Calculated properties

intermetallic MgHf3Pd12 (P4/mmm) by r²SCAN => resistivity times mean free path along worst axis 41.1 ×10⁻¹⁶ Ω m²
Y4CAsSe2 (P2/m) by r²SCAN => unscreened plasma energy of free electrons 3.53 eV, least unscreened plasma energy over polarisations 3.25 eV, lowest plasmon 1.19 eV, width of clear window above plasmon 0.12 eV, sunlight absorbed by an opaque piece 66 %, daylight through a 10 nm film 48 %
chromium platinum phosphide Cr2Pt8P (P4/mmm) by r²SCAN => interband ε2 (0.5 eV) 81, interband ε2 (0.75 eV) 56, interband ε2 (1 eV) 41, interband ε2 (1.25 eV) 30, interband ε2 (1.5 eV) 32, interband ε2 (2 eV) 29
vacancy-ordered double perovskite PtRb2I6 by r2SCAN with spin–orbit coupling => valence spin splitting 0.00 meV, valence spin splitting coefficient α 0.00 eV Å, conduction spin splitting 0.00 meV, conduction spin splitting coefficient α 0.00 eV Å
NbRb3Po2Se2 (Fmm2) by r2SCAN+rVV10 => computed least direct gap 1.42 eV, computed band gap with spin-orbit coupling 1.10 eV
RbYSe2O8 (P-3m1) by r²SCAN => r2SCAN gap without the coupling 4.80 eV
Ba2TiO6Te (R3) by HSE => computed band gap 3.6 eV
CsFeMo2O8 (P-3m1) by r2SCAN+U => density 3.71 g/cm³
Cu2PO4 (P-1) by HSE => computed band gap 1.1 eV
strontium nickel iron oxide Sr2NiFeO6 (Fm-3m) by r2SCAN+U => bulk modulus 146 GPa
Sc5SiSe4 (I4/m) by r²SCAN => absorption of a small sphere in water (400 to 700 nm) 16 μm²/μm³, absorption of a small sphere in water (700 to 1350 nm) 18 μm²/μm³
strontium bismuth selenide SrBiSe3 (C2/m) by r2SCAN+rVV10 => gap slope with pressure -54.9 meV/GPa, computed gap slope with log volume 1.73 eV, computed least direct gap slope with log volume 1.69 eV, hydrostatic bulk modulus 31.4 GPa
potassium calcium indium chloride KCaInCl6 (P-31c) by r2SCAN+rVV10 => volume 29 Å³/atom
CuSrSbOSe2 (P2_1/m) by r²SCAN => mean Bader basin volume (Sr) 18.0 Å³, mean Bader basin volume (Cu) 14.1 Å³, mean Bader basin volume (Sb) 21.5 Å³, mean Bader basin volume (O) 15.2 Å³, mean Bader basin volume (Se) 29.3 Å³
scandium gallium antimonide Sc6GaSb2 (P-62m) by r²SCAN => electrons per atom (filled shells, Sc 3d) 1.9, band centre from the Fermi level (filled shells, Sc 3d) -1.65 eV, electrons per atom (filled shells, Ga 4s) 1.2, band centre from the Fermi level (filled shells, Ga 4s) -6.70 eV, electrons per atom (filled shells, Ga 4p) 2.9, band centre from the Fermi level (filled shells, Ga 4p) -1.95 eV
K3Tl3MnO8 (R-3m) by HSE => computed band gap 2.3 eV